Formula	Space group	Case	Theory	Remark	Result
4H-CSi	P6<sub>3</sub>mc	interstitial nickel atom, direction-averaged, 4H stacking, 1 × 10²⁰ uncharged defects per cm³	PBEsol (partly with r²SCAN force constants) + T-matrix and Boltzmann transport	the same calculation in r2SCAN missed its lab check; from a small supercell, whose images affect the defect strongly	300 K lattice thermal conductivity with phonon MFPs boundary-limited to 20 nm 25.8 W m-1 K-1; 300 K lattice thermal conductivity with phonon MFPs boundary-limited to 100 nm 56.2 W m-1 K-1; 300 K lattice thermal conductivity with phonon MFPs boundary-limited to 1000 nm 96.2 W m-1 K-1
corundum (Al<sub>2</sub>O<sub>3</sub>)	-	interstitial hydrogen atom, q = -1, w/o free-carrier scattering, directional avg.	r²SCAN + T-matrix and Boltzmann transport	this method missed its lab check on dopants that give free carriers; the defect's scattering is probably a little low	lattice thermal conductivity at 300 K for a defect concentration of 1 × 10¹⁷ cm⁻³ 39.5 W m-1 K-1; κ<sub>ph</sub> (T = 300 K, n<sub>def</sub> = 1 × 10¹⁸ cm⁻³) 39.4 W m-1 K-1; k<sub>L</sub> (300 K, defect conc. 1e19 cm⁻³) 38.8 W m-1 K-1; 300 K lattice thermal conductivity at a defect density of 1E20 cm-3 33.8 W m-1 K-1; lattice thermal conductivity at 300 K for a defect concentration of 1 × 10²¹ cm⁻³ 20.3 W m-1 K-1
wurtzite GaN	P63mc	Ca on Ga's site, charge -1, no free-carrier scattering, 1e20 defects/cm³, averaged over directions	r²SCAN + T-matrix and Boltzmann transport	this method missed its lab check on dopants that give free carriers; the defect's scattering is probably a little low	300 K lattice thermal conductivity with phonon MFPs boundary-limited to 20 nm 17.9 W m-1 K-1; 300 K lattice thermal conductivity with phonon MFPs boundary-limited to 100 nm 43.0 W m-1 K-1; 300 K lattice thermal conductivity with phonon MFPs boundary-limited to 1000 nm 81.4 W m-1 K-1
wurtzite AlN	P63mc	interstitial Zn, charge +2, no free-carrier scattering, 1e20 defects/cm³, averaged over directions	PBEsol (partly with r²SCAN force constants) + T-matrix and Boltzmann transport	the same calculation in r2SCAN missed its lab check on dopants that give free carriers; the defect's scattering is probably a little low	lattice thermal conductivity at 300 K with defect scattering from force-constant changes only (defect mass neglected) 153 W m-1 K-1
cubic diamond (C)	-	substitutional beryllium, q = -2, without phonon-carrier scattering	HSE06 (partly with r²SCAN force constants) + T-matrix and Boltzmann transport	the same calculation in r2SCAN missed its lab check on dopants that give free carriers; from a small supercell, whose images affect the defect strongly	lattice thermal conductivity at 300 K for a defect concentration of 1 × 10¹⁷ cm⁻³ 2610 W m-1 K-1; κ<sub>ph</sub> (T = 300 K, n<sub>def</sub> = 1 × 10¹⁸ cm⁻³) 2580 W m-1 K-1; k<sub>L</sub> (300 K, defect conc. 1e19 cm⁻³) 2330 W m-1 K-1; 300 K lattice thermal conductivity at a defect density of 1E20 cm-3 1500 W m-1 K-1; lattice thermal conductivity at 300 K for a defect concentration of 1 × 10²¹ cm⁻³ 675 W m-1 K-1
monoclinic Ga<sub>2</sub>O<sub>3</sub>	-	lanthanum-on-gallium substitution, neutral defect on the octahedrally coordinated Ga site, orientation-averaged	HSE06 (partly with r²SCAN force constants) + T-matrix and Boltzmann transport	the same calculation in r2SCAN missed its lab check	lattice thermal conductivity at 300 K for a defect concentration of 1 × 10¹⁷ cm⁻³ 16.2 W m-1 K-1; κ<sub>ph</sub> (T = 300 K, n<sub>def</sub> = 1 × 10¹⁸ cm⁻³) 16.1 W m-1 K-1; k<sub>L</sub> (300 K, defect conc. 1e19 cm⁻³) 15.3 W m-1 K-1; 300 K lattice thermal conductivity at a defect density of 1E20 cm-3 11.6 W m-1 K-1; lattice thermal conductivity at 300 K for a defect concentration of 1 × 10²¹ cm⁻³ 5.63 W m-1 K-1